Crystal  Space group  Case  Method  Remark  Result
O1 P3 S4 Sc8  R-3m, no. 166  substitutional C impurity at the P site, 1 out of 6  DFT-HSE06  -  DOS near EF (about ±0.4 eV) 0.292 states/eV per atom
Ag1 F6 Hg1  P-1, no. 2  neutral Hg vacancy, supercell of 32 atoms  DFT-r2SCAN  -  DOS near EF (about ±0.4 eV) 0.196 states/eV per atom
Au2 Pb1 Yb2  P4/mbm, no. 127  -  DFT-HSE06  -  DOS near EF (about ±0.4 eV) 0.384 states/eV per atom
Fe1 Ni6 Pt5  Immm, no. 71  -  DFT-PBEsol  -  DOS near EF (about ±0.4 eV) 1.315 states/eV per atom; spin polarization near the Fermi level -33.38 %; highest spin magnetic moment among all atomic sites 2.988 μB
Mn3Fe4  R3m  Cr substituting for Fe (site 3 of 4), 25% Cr  DFT-PBEsol  not the ground state  DOS near EF (about ±0.4 eV) 1.462 states/eV per atom; spin polarization near the Fermi level 0.38 %; net magnetic moment of the simulation cell (spin only) 2.101 μB; highest spin magnetic moment among all atomic sites 0.858 μB
Al6 Co1 Cu2 Ru1  P3m1, no. 156  -  optB88-vdW  -  DOS near EF (about ±0.4 eV) 0.389 states/eV per atom
Mg2ZrRh  F-43m  -  DFT-PBEsol  -  DOS near EF (about ±0.4 eV) 0.867 states/eV per atom
Co1 Cu3 Ni4  P2/m, no. 10  neutral Cu vacancy (next to 2 Co, 3 Cu and 7 Ni), supercell of 32 atoms  DFT-HSE06  -  DOS near EF (about ±0.4 eV) 0.228 states/eV per atom; highest spin magnetic moment among all atomic sites 2.196 μB
Al2 As1 B2 P1 Sb2  Cm, no. 8  -  DFT-PBEsol  doubtful: it relaxed to a cell whose proportions differ from the given one's by over 8%  DOS near EF (about ±0.4 eV) 0.180 states/eV per atom; enthalpy of mixing ΔH_mix from the Cm end members Al2B2PAs3 and Al2B2PSb3 70.52 meV/atom
Zr3Ga3Al  C2/m  -  r²SCAN+D3(BJ)-ATM  -  DOS near EF (about ±0.4 eV) 0.462 states/eV per atom
Sr2Cu3InGe4  P-4m2  Hg substituting for In, 1 in 4  DFT-HSE06  -  DOS near EF (about ±0.4 eV) 0.283 states/eV per atom
Pt4 Si4 Ti3  C2/m, no. 12  -  SCAN  -  DOS near EF (about ±0.4 eV) 0.469 states/eV per atom
Br4 Cl2 Cs2 Ru1  I4/mmm, no. 139  neutral Ru vacancy, supercell of 36 atoms  DFT-HSE06  -  DOS near EF (about ±0.4 eV) 0.018 states/eV per atom; net magnetic moment of the simulation cell (spin only) 6 μB; highest spin magnetic moment among all atomic sites 1.548 μB
NbAgIn  Cmcm  -  r²SCAN+SOC  -  DOS near EF (about ±0.4 eV) 0.836 states/eV per atom
N5 Zr6  C2/m, no. 12  -  DFT-HSE06  -  DOS near EF (about ±0.4 eV) 0.311 states/eV per atom
Al4 Ir3 Ru3 Ti2  Imm2, no. 44  substitutional Rh impurity at the Ir site (next to 6 Al, 4 Ir, 2 Ru and 2 Ti), 1 out of 6  HSEsol  -  DOS near EF (about ±0.4 eV) 0.176 states/eV per atom
Ag1 Ca2 Ga6 Sn1  P-4m2, no. 115  neutral Ag on the Ca site, supercell of 30 atoms  DFT-r2SCAN  -  DOS near EF (about ±0.4 eV) 0.235 states/eV per atom
Al3 Au2 Cu1 Hf3  P31m, no. 157  -  r²SCAN-L  -  DOS near EF (about ±0.4 eV) 0.448 states/eV per atom
MnFePt4Ga2  P4/mmm  -  N12  -  DOS near EF (about ±0.4 eV) 0.649 states/eV per atom; spin polarization near the Fermi level -55.03 %; highest spin magnetic moment among all atomic sites 3.549 μB
Ru2 W1 Zn1  Fm-3m, no. 225  neutral W vacancy, supercell of 32 atoms  HSE12s  -  DOS near EF (about ±0.4 eV) 0.346 states/eV per atom
Ir3 Ni1 Si2  P-4m2, no. 115  neutral Ir vacancy (site 3 of 3), supercell of 24 atoms  DFT-PBEsol  -  DOS near EF (about ±0.4 eV) 0.625 states/eV per atom
Ta3MoAs4P4  Cm  Pb substituting for Ta (next to 5 As, 3 P and 3 Ta), 1 in 9  DFT-HSE06  -  DOS near EF (about ±0.4 eV) 0.268 states/eV per atom
Ag1 Cu1 In1 Sc1  F-43m, no. 216  substitutional Co impurity at the Cu site, 1 out of 8  DFT-PBEsol  -  DOS near EF (about ±0.4 eV) 0.439 states/eV per atom; spin polarization near the Fermi level -3.96 %; highest spin magnetic moment among all atomic sites 0.957 μB
TiAl2  I41/amd  Cr substituting for Al (next to 8 Al and 4 Ti), 1 in 16  DFT-HSE06  -  DOS near EF (about ±0.4 eV) 0.352 states/eV per atom
Fe3 Ni3 Pd1 Pt1  P4mm, no. 99  substitutional Co impurity at the Pd site, 1 out of 4  DFT-PBEsol  -  DOS near EF (about ±0.4 eV) 1.002 states/eV per atom; spin polarization near the Fermi level -38.87 %; net magnetic moment of the simulation cell (spin only) 44.64 μB; highest spin magnetic moment among all atomic sites 2.873 μB
Sr2Au3AgGa4  C222  In substituting for Au (5-fold site), 1 in 9  DFT-r2SCAN  -  DOS near EF (about ±0.4 eV) 0.410 states/eV per atom
Pd3 Pt3 Rh1  R-3, no. 148  -  DFT-r2SCAN  -  DOS near EF (about ±0.4 eV) 1.554 states/eV per atom
Ag3 Al4 Ca2 Mg1  C222, no. 21  -  DFT-r2SCAN  -  DOS near EF (about ±0.4 eV) 0.485 states/eV per atom
Co3 Ni1 Si2  Pmn21, no. 31  neutral Co on the Si site (next to 7 Co and 3 Ni), supercell of 24 atoms  DFT-PBEsol  -  DOS near EF (about ±0.4 eV) 0.866 states/eV per atom; spin polarization near the Fermi level -29.40 %; net magnetic moment of the simulation cell (spin only) 10.47 μB; highest spin magnetic moment among all atomic sites 1.874 μB
palladium  -  Sb at a substitutional site, 1 out of 27  HISS  -  DOS near EF (about ±0.4 eV) 1.069 states/eV per atom
Sc2Co3Ga  R-3m  -  DFT (LDA)  -  DOS near EF (about ±0.4 eV) 1.231 states/eV per atom
Ag2 Au5  P-1, no. 2  -  r²SCAN+D3(BJ)-ATM  -  DOS near EF (about ±0.4 eV) 0.259 states/eV per atom